Simulation summary

1. LiNbO3-type LiTaO3, +3% strain applied along the [0001] axis: PBEsol lowest zone-centre optic mode frequency (negative when imaginary) 139.8 cm⁻¹, mean κ_lat (T = 300 K) 5.451 W/m-K, lattice thermal conductivity perpendicular to the c axis at 300 K 4.767 W/m-K, mean κ_lat of the monoisotopic crystal at T = 300 K 5.459 W/m-K; vs experiment: unstrained LiTaO3 (R3c): thermal conductivity 4.4 W/(m K) (298 K), thermal conductivity 4.04 W/(m K) (single crystal, manufacturer's value)
2. Cs2AsF5 (I4mm, No. 107): PBEsol lowest zone-centre optic mode frequency (negative when imaginary) 47.66 cm⁻¹, ε∞ (isotropic average) 2.269, isotropically averaged refractive index n(λ → ∞) 1.506, signed birefringence (nε − nω) -0.034